## AuCu2Zn [P4/mmm]
DFT (PBEsol) results
frequency of the lowest Γ-point optical mode (negative values denote imaginary frequencies): 105.1 cm^-1
phonon resistivity ρ<sub>ph</sub> perpendicular to c at T = 300 K: 4.406 μΩ cm
c-axis electron-phonon resistivity at 300 K: 5.618 μΩ cm
electron-phonon coupling constant λ: 0.268
electron mean free path at 300 K: 18.02 nm